Calculated properties

Formula, Space group, Functional, Shear modulus [GPa], Young's modulus (Y) [GPa]
CeSi2, I41/amd, DFT (PBE), 46, 119
Y2Au2In, P4/mbm, DFT (r2SCAN), 34.5, 92